Computed values

Q: What does DFT (PBEsol) give for NaAlSbH in P63mc?
A: The effective mass of electrons is 0.27 m0.

Task: estimate the HLE16 result for PbMg2CdZn2Se6 in Cm.
Answer: effective mass of electrons 0.39 m0

Q: What does DFT (PBEsol) give for Tl3NbO4 in Imm2?
A: The effective mass of electrons is 0.74 m0.

Task: estimate the r2SCAN+D3(BJ)-ATM result for Ca4Zn2SbAsBi2 in Cm.
Answer: effective mass of electrons 0.32 m0

Q: What does DFT (r2SCAN) give for MgCdZnO3 in P63mc?
A: The effective mass of electrons is 0.22 m0.

Task: estimate the LDA+U result for NiC2N2Se2 in C2/m (remark: doubtful).
Answer: effective mass of electrons 1.04 m0

Q: What does rev-vdW-DF2 give for NaTlS in P4/nmm?
A: The effective mass of electrons is 0.26 m0.

Q: What does DFT (PBEsol) give for K2MgSiTe4 in I-4?
A: The effective mass of electrons is 0.95 m0.

Task: estimate the optB88-vdW result for ordered Hf0.75Zr0.25Cl2 in R3m.
Answer: effective mass of electrons 0.66 m0

Task: estimate the rVV10 result for Ga2Se2S3 in C2/m.
Answer: effective mass of electrons 0.20 m0

Q: What does TM give for CsZn2GaSe4 in I222?
A: The effective mass of electrons is 0.26 m0.

Q: What does DFT (PBEsol) give for Sr2Pb in Fm-3m?
A: The effective mass of electrons is 0.10 m0.

Task: estimate the DFT (r2SCAN) result for MgPdF6 in Fm-3m.
Answer: effective mass of electrons 1.18 m0

Q: What does hybrid DFT (HSE06) give for Ba4N2HCl in R-3m?
A: The effective mass of electrons is 0.75 m0.

Task: estimate the TASK result for NaLiMg2B2N4 in C222.
Answer: effective mass of electrons 0.49 m0

Q: What does r2SCAN+D3(BJ) give for SnPtS4 in P-3m1?
A: The effective mass of electrons is 0.45 m0.

Q: What does SOGGA11 give for Na2LaBiSe4 in P2/m?
A: The effective mass of electrons is 0.34 m0.

Task: estimate the DFT (PBEsol) result for BaRaPb2F8 in P4/mmm.
Answer: effective mass of electrons 0.51 m0

Task: estimate the LAK result for Pb3Sn3S2Se4 in P-3m1 (remark: doubtful: the gap is so narrow that the bands may be inverted).
Answer: effective mass of electrons 0.14 m0

Task: estimate the r2SCAN+D3(BJ) result for ScAlSb2S6 in R3m.
Answer: effective mass of electrons 0.59 m0

Q: What does DFT (PBEsol) give for MgGa2As2O7 in R32 (remark: doubtful)?
A: The effective mass of electrons is 0.67 m0.

Task: estimate the DFT (PBEsol) result for Lu2YBiO6 in R3.
Answer: effective mass of electrons 1.28 m0

Task: estimate the mBJ result for Cs2Li2SeTe in P4mm (remark: doubtful).
Answer: effective mass of electrons 0.72 m0

Q: What does MS-B86bl give for RbBaSbCl6 in P312?
A: The effective mass of electrons is 1.98 m0.